When the As_N–P_N pair in hexagonal gallium nitride (charge +1, spin 1/2, about C1 symmetry, nucleus: Ga with 3 N at 1.92 to 1.93 Å and 1 As at 2.29 Å, 2.29 Å from the atom with the most spin, the higher in isotropic coupling's size of 2 such) is calculated with HSE06 (remark: the isotropic part lacks core polarization), the principal value of A(⁶⁹Ga) closest to zero is -30.5 MHz, the middle principal value of A(⁶⁹Ga) by magnitude is -31.7 MHz and the ⁶⁹Ga A-tensor eigenvalue of largest magnitude is -35.0 MHz. We ran HSE06 on the F_O–Li_Ga pair in beta-gallium oxide (C2/m, no. 12) (charge +1, spin 1, on the Ga site with 4 O at a mean 1.84 Å and the O site with 3 Ga at a mean 1.91 Å, about Cs symmetry, nucleus: Ga with 6 O at 1.93 to 2.07 Å, 2.01 Å from the atom with the most spin, mean of 2 alike) (remark: the isotropic part lacks core polarization) and found that its principal value of A(⁶⁹Ga) closest to zero is -28.2 MHz, its middle principal value of A(⁶⁹Ga) by magnitude is -28.4 MHz and its ⁶⁹Ga A-tensor eigenvalue of largest magnitude is -29.1 MHz.